Calculated properties

| Crystal | Case | Method | Remark | Result |
|---|---|---|---|---|
| otherwise hydrogen-covered silicon (001)-(2×1) surface | reaction SnH3* + H* → SnH2* + H2(g) (elimination from an adsorbed fragment; the group's H leaves with the other site's H) at neighbouring atoms of two dimers in one row (Ge-SnH3 and Ge-H), 2.36 nm² cell | transition-state theory on HSE06-D3(BJ)//r2SCAN+rVV10 | not checked against measurements; a spin crossing wasn't calculated | log10[k(400 °C)/s⁻¹] 0.5; log10[k(600 °C)/s⁻¹] 3.7; log10[k(800 °C)/s⁻¹] 5.6; log10[k(1000 °C)/s⁻¹] 7.0 |
| clean Si(001)-2x1 | reaction AsH3(g) → AsH2* + H* (dissociative adsorption) at the two atoms of one dimer (bare Si and bare Si), 2.36 nm² cell | transition-state theory on RPBE//r2SCAN+rVV10 | r2SCAN+rVV10 missed its lab check on barriers | log10 of the rate coefficient in s⁻¹ for crossing the barrier out of the adsorbed state at 800 °C 10.5; log10 of the rate coefficient in s⁻¹ for crossing the barrier out of the adsorbed state at 1000 °C 10.9 |
| hydroxylated α-quartz SiO2(0001) with 9.7 geminal silanols per nm² | etch step (*O)2SiF(OH) + HF(g) + HF(g) → (*O)SiF2(OH) + *OH + HF(g) (HF breaking the Si-O back bond, with a second HF as the proton's relay), 1.44 nm² cell | transition-state theory on ωB97M-V//r2SCAN+rVV10 with a CCSD(T) cluster correction | r2SCAN+rVV10 missed its lab check on barriers; a higher saddle may lie on the way; the saddle may be that of another motion | log10 of the unimolecular rate constant in s⁻¹ at 25 °C, adsorbed state to transition state -16.7; log10 of the unimolecular rate constant in s⁻¹ at 250 °C, adsorbed state to transition state -4.4; log10 of the unimolecular rate constant in s⁻¹ at 600 °C, adsorbed state to transition state 2.2 |